Simulation summary

c-Si, Se_Si defect, neutral charge state / r²SCAN + T-matrix (remark: not checked against measurements; rough, as its electronic state depends on the k-points; sensitive to a small gap between the defect's levels) / lowest phonon resonance frequency (sharp or broad resonance) in the scattering phase shifts 3.0 THz
3C-SiC, La_C defect, q = +3, La displaced from the lattice site after relaxation / r²SCAN + T-matrix (remark: not checked against measurements; the defect's scattering is probably a little low; a charged defect's resonance can depend on the cell's size) / lowest phonon resonance frequency (sharp or broad resonance) in the scattering phase shifts 3.0 THz
beta-Ga2O3 (space group C2/m), Al_Ga defect, Ga(tet) site, q = 0 / HSE06 (partly with r²SCAN force constants) + T-matrix (remark: not checked against measurements) / lowest phonon resonance frequency (sharp or broad resonance) in the scattering phase shifts 5.3 THz
cubic diamond (C), Ca_C defect, q = -2 / HSE06 (partly with r²SCAN force constants) + T-matrix (remark: not checked against measurements; from a small supercell, whose images affect the defect strongly) / lowest phonon resonance frequency (sharp or broad resonance) in the scattering phase shifts 4.0 THz
m-HfO2, C_O defect, 3-fold O site, q = -2 / PBEsol (partly with r²SCAN force constants) + T-matrix (remark: not checked against measurements; the defect's scattering is probably a little low; a charged defect's resonance can depend on the cell's size; the host's anharmonic force constants fit less well than usual) / lowest phonon resonance frequency (sharp or broad resonance) in the scattering phase shifts 7.9 THz
zinc-blende BP (space group F-43m), F_P defect, charge state -1, 1 unpaired electron, off-center F / r²SCAN + T-matrix (remark: not checked against measurements; leaves out scattering by the defect's spin or reorientation) / lowest phonon resonance frequency (sharp or broad resonance) in the scattering phase shifts 4.7 THz
diamond-cubic Ge (space group Fd-3m), C_i defect, q = +1, 1 unpaired spin / HSE06 (partly with r²SCAN force constants) + T-matrix (remark: not checked against measurements; leaves out scattering by the defect's spin or reorientation; rough, as its electronic state depends on the k-points) / lowest phonon resonance frequency (sharp or broad resonance) in the scattering phase shifts 1.8 THz
monoclinic ZrO2, As_Zr defect, q = -1 / PBEsol (partly with r²SCAN force constants) + T-matrix (remark: not checked against measurements; the defect's scattering is probably a little low; a charged defect's resonance can depend on the cell's size; the host's anharmonic force constants fit less well than usual) / lowest phonon resonance frequency (sharp or broad resonance) in the scattering phase shifts 8.2 THz